First-principles data

When the point defect Al_i in niobium trialuminide (Al3Nb) (I4/mmm) (Al-Al dumbbell on the Al site, approximately along ⟨001⟩, D0_22 structure) is calculated with r²SCAN + dilute-defect thermodynamics (remark: not checked against measurements), the apparent activation energy of defect formation at 300 °C in the perfectly stoichiometric compound is 3.76 eV, the effective formation energy at 300 °C with 0.2 at.% excess Al is 3.14 eV and the effective formation energy at 300 °C with 0.2 at.% excess Nb is 4.23 eV.